According to HSE06 hybrid DFT, V_N near the interface of coherently strained Al$_{0.25}$Ga$_{0.75}$N on GaN(0001) (1.0 Å into the Al0.25Ga0.75N from interface 1, the Ga face, (0001), of GaN against Al0.25Ga0.75N) (remark: one site in one model; a metastable level; this method missed its lab check) has an ε(+3/+2) − E$_{VBM}$, GaN of 0.52 eV and an ε(+2/+1) − E$_{VBM}$, GaN of 0.42 eV.
According to LAK on r2SCAN geometries, a Zn atom (neighbours O at 1.87, 1.90 and 1.96 Å; nearest metal In at 2.80 Å; 2.21 Å from the defect) at an O vacancy with one H 3.1 Å away (charge 0; as H on metal; the missing O was bonded to 2 Ga and 1 Zn; the metals nearest to the vacant site are In at 1.9 Å, Zn at 2.2 Å, Ga at 2.7 Å, In at 3.0 Å and Ga at 3.1 Å) in amorphous oxide with a metal composition of In:Ga:Zn = 1:1:2 (remark: a learned potential made the glass; it may ionize in a larger cell; this form is never the stable one in HSE06) has a local s spin magnetization inside the PAW sphere of 0.011 electrons, an α minus β p-electron population in the atom's PAW sphere of 0.017 electrons and a spin-up minus spin-down d occupation in the atom's PAW sphere of 0.013 electrons.
At the optB88-vdW//rev-vdW-DF2 level, the elementary step AlCl$_{2}$* → AlCl* + Cl* at the Al/Ru-terminated (110) surface of RuAl (remark: the same calculation in rev-vdW-DF2 missed its lab check) shows an E$_{TS}$ − E$_{IS}$, with the adsorbed reactant as initial state of 0.14 eV.
According to LDA on r2SCAN+rVV10 geometries, (111)-oriented polar orthorhombic Hf$_{0.5}$Zr$_{0.5}$O$_{2}$ (space group Pca2_1) between short-circuited (0001)-oriented ruthenium electrodes (6 cation planes thick, ordered alloy, hcp Ru strained to fit the film, abrupt single-domain model, polarization counted from cubic fluorite, with Mo in place of all the outermost cations and 1 O added for each outermost cation at its top interface, polarized toward the top interface) (remark: the same calculation in HSE06 missed its lab check; rough, as the potential in the film isn't linear; the film became distorted at an interface) has a Φ$_{n}$ (P pointing away from the interface) of 1.67 eV, a conduction-band offset from the electrode Fermi level (P toward the interface) of 1.95 eV, a Schottky barrier for holes Φ$_{Bp}$ (P away from the contact) of 2.39 eV and an E$_{F}$ − E$_{V}$ at the interface that the polarisation points towards of 2.11 eV.
According to r2SCAN-D4/SMD//B3LYP-D4, the aqueous reaction H3PO4 + In(OH)2(NHInF2(H2O))(H2O) → P(O)(OH)2(OInF2(H2O)) + In(OH)2(NH2)(H2O) (non-ionized species at 1 mol·L⁻¹ in pure water, solvent not modeled explicitly) (remark: checked against only a few measurements) has a free energy of reaction ΔG$_{r}$ (T = 25 °C) of -23.3 kJ mol⁻¹.
At the r2SCAN ΔSCF on r2SCAN+rVV10 geometries level, a Sn atom (bonded to 4 Cl, and to Ir of the surface) of intact adsorbed SnCl4 on Ir(111)-(2×2)-O (θ = 1/4, fcc sites) (θ = 0.98 nm⁻²) (remark: its lab check passed, but had no case like this; its calibration, in a metal, may not carry over; at best metastable, as a reacted form is lower) shows a Sn 3d5/2 core-level binding energy relative to E$_{F}$ (calibrated against one experimental peak) of 485.84 eV.
According to r2SCAN meta-GGA, a Ga atom (neighbours O at 1.81, 1.84, 1.85 and 1.85 Å; nearest metal In at 3.07 Å; 2.44 Å from the defect) at interstitial H (charge +1; as a hydroxyl; nearest metals Ga at 2.4 Å, In at 2.8 Å, Ga at 2.8 Å, In at 3.0 Å and Ga at 3.1 Å) in a-InGaO (In:Ga = 1:2) (remark: such values missed their lab check; a learned potential made the glass) has a ⁷¹Ga NMR quadrupolar coupling parameter C_Q of -13.3 MHz and an electric-field-gradient (EFG) asymmetry η of 0.71.
According to binary-encounter-Bethe (BEB) theory on G0W0 levels//ωB97X-D3(BJ), gaseous Co(acac)(C4H6) (name: (acetylacetonato)(butadiene)cobalt) (remark: not checked against measurements; spin-contaminated) has a total EI cross section (50 eV) of 28.1 Å², a total EI cross section (70 eV) of 30.3 Å², a total EI cross section (100 eV) of 30.2 Å², a total EI cross section (200 eV) of 25.0 Å², a total EI cross section (500 eV) of 15.3 Å² and a total EI cross section (1000 eV) of 9.48 Å².
At the harmonic transition-state theory on RPBE//rev-vdW-DF2 level, Al(C$_{2}$H$_{5}$)$_{3}$_ad → Al(C$_{2}$H$_{5}$)$_{2}$_ad + C$_{2}$H$_{5}$_ad on Ti-precovered Al$_{3}$Ti(110) (Al-term., 17.9 Ti_ad/nm²) (supercell area of 1.4 nm²) (remark: the program warned about an electronic state; no saddle, and the path may rise further; may be too fast, as any rise to the separated fragments isn't counted) shows a log10 γ at 300 °C, γ = reaction probability per gas-surface collision of 0.0.
According to r2SCAN with a full core hole, an O atom (neighbours Ga at 1.81 Å (which has 4 O), Zn at 1.94 Å (5 O), Zn at 1.99 Å (3 O); 2.85 Å from the defect) at an O vacancy (charge 0; the missing O was bonded to 1 In, 1 Ga and 1 Zn; nearest metals In at 1.7 Å, Zn at 2.0 Å, Ga at 2.1 Å, Zn at 2.8 Å and Ga at 3.1 Å) in amorphous InGaZnO4 (cooled at 3 K/ps) (1 eV broadening, energy scale calibrated to ZnO's measured peak) (remark: such values missed their lab check; a learned potential made the glass; it may ionize in a larger cell) has an O K-edge absorption onset at a cross section of 0.25 Mb of 531.66 eV, a normalized first moment of the O K-edge XAS spectrum over 528–548 eV of 538.63 eV, a location of the 1st of 3 maxima in the O K-edge absorption cross-section of 535.3 eV, an energy position of oxygen K-edge XANES peak 2 of 3 of 540.5 eV and a position of the 3rd of 3 oxygen K-edge X-ray absorption peaks of 542.6 eV.
At the harmonic transition-state theory on RPBE//rev-vdW-DF2 level, the reaction MoHCp2* → MoH(Cp)* + (Cp)* on Mo/N-terminated β-Mo2N(001) (remark: an adsorbate's ring lies on the surface, and has nearly left its metal; no saddle, as the path falls straight to the products) shows a log10 of the forward rate coefficient in s⁻¹ at 200 °C of 13.0, a log10 of the forward rate coefficient in s⁻¹ at 300 °C of 13.0 and a log10 of the forward rate coefficient in s⁻¹ at 400 °C of 13.0.
At the r2SCAN ΔSCF level, a F dopant on an O site paired with a N dopant on an O site (F$_{O}$–N$_{O}$) in A-lanthanum oxide (charge -2, on the O site with 6 La at 2.73 Å and the O site with 4 La at 2.37 to 2.45 Å, atom: N with 4 La at 2.26 to 2.44 Å, part of the defect) (remark: such values missed their lab check) shows a N 1s core-level shift with respect to N_O in the -1 charge state of -0.26 eV, a N 1s initial-state CLS vs. N_O (q = -1) of -0.18 eV and a final-state component of the N 1s CLS (vs. N_O with q = -1) of -0.08 eV.